Calculated properties

Task: estimate the DFT (PBEsol) result for the step edge parallel to [0-11] (vicinal tilt toward (100)) between (211) terraces of tungsten (W) (space group Im-3m, no. 229) (obtained from the unreconstructed stepped (833) surface with single-layer steps and 10.0 Å terraces).
Answer: lowering of the step energy by relaxation (per period) 58 meV, number of missing neighbours per period (within 3.28 Å, beyond the terraces') 0.67, step period 4.46 Å and step height 1.29 Å

Q: What does DFT (PBEsol) give for the open step edge parallel to [11-2] between (111) terraces of nickel disilicide (NiSi2) (CaF2 structure, single-trilayer step on unreconstructed (375) vicinal, complete Si/Ni/Si terraces of width 9.5 Å, next-to-lowest-energy PBEsol edge termination at the center of the chemical potential window, 5-coordinate Si as its least coordinated site, stoichiometry preserved)?
A: The lowering of the step energy by relaxation (per period) is 363 meV, the number of missing neighbours per period (within 2.80 Å, beyond the terraces') is 4, the step period is 6.60 Å and the step height is 3.11 Å.